Simulation summary

| compound | symmetry | method | result |
|---|---|---|---|
| BiPd3Se | Imma, No. 74 | r2SCAN | interband ε2 (0.5 eV) 71; interband ε2 (0.75 eV) 55; interband ε2 (1 eV) 36; interband ε2 (1.25 eV) 28; interband ε2 (1.5 eV) 24; interband ε2 (2 eV) 17 |
| Cu2CaP2 | P4/nmm, No. 129 | r2SCAN | interband ε2 (0.5 eV) 43; interband ε2 (0.75 eV) 19; interband ε2 (1 eV) 14; interband ε2 (1.25 eV) 8.7; interband ε2 (1.5 eV) 5.4; interband ε2 (2 eV) 4.0 |
| Pd2PtCd | Cmmm | r2SCAN | interband ε2 (3 eV) 9.3; interband ε2 (5 eV) 5.1 |
| IrV3Hf2 | R-3m, No. 166 | r2SCAN | interband ε2 (0.5 eV) 41; interband ε2 (0.75 eV) 64; interband ε2 (1 eV) 50; interband ε2 (1.25 eV) 45; interband ε2 (1.5 eV) 45; interband ε2 (2 eV) 35 |